Simulation summary

hexagonal Au1 Mn3 W2 [P6_3/mmc, No. 194] / MACE-MPA-0 (machine-learned potential) / average volume per atom 13.9 Å^3/atom
Ag3Zn6Ga2BO12 [I222], +2.25% biaxial strain in the (010) plane / PBEsol / average volume per atom 11.8 Å^3/atom
cubic Co4 Pb1 U1 [F-43m, No. 216] / HSE06 / average volume per atom 13.7 Å^3/atom
CaZnSSe [P63mc] / r2SCAN / average volume per atom 27.0 Å^3/atom